Calculated properties

We ran HSE06 on a defect pair of carbon substituting for oxygen and gallium substituting for indium in cubic diindium trioxide (charge +3, spin 1/2, on the In site with 6 O at a mean 2.19 Å, about C1 symmetry, nucleus: In with 5 O at 2.09 to 2.31 Å, 3.4 Å from the atom with the most spin) (remark: probably depends on the cell's size; the isotropic part lacks core polarization) and found that its isotropic hyperfine coupling constant a_iso for ¹¹⁵In is 242 MHz and its anisotropic ¹¹⁵In hyperfine interaction constant b (A∥ = a + 2b) is 1.05 MHz. When a defect pair of silicon substituting for indium and a vacancy on the phosphorus sublattice in ZB indium monophosphide (charge +1, spin 1/2, about Cs symmetry, nucleus: In with 3 P at 2.59 to 2.67 Å and 1 In at 3.22 Å, 4.13 Å from the atom with the most spin, mean of 2 alike) is calculated with HSE06 (remark: the isotropic part lacks core polarization), the isotropic hyperfine coupling constant a_iso for ¹¹⁵In is 229 MHz and the anisotropic ¹¹⁵In hyperfine interaction constant b (A∥ = a + 2b) is 7.35 MHz. We ran HSE06 on N on O's site next to a vacancy of In in InGaZnO4 (space group P2/m) (Ga and Zn ordered in rows, charge +1, spin 1/2, on the In site with 6 O at a mean 2.19 Å and the O site with 1 Ga and 3 In at a mean 2.15 Å, about C1 symmetry, nucleus: In with 6 O at 2.08 to 2.44 Å, 3.32 Å from the atom with the most spin) (remark: the isotropic part lacks core polarization) and found that its isotropic hyperfine coupling constant a_iso for ¹¹⁵In is 88.4 MHz and its anisotropic ¹¹⁵In hyperfine interaction constant b (A∥ = a + 2b) is 5.77 MHz.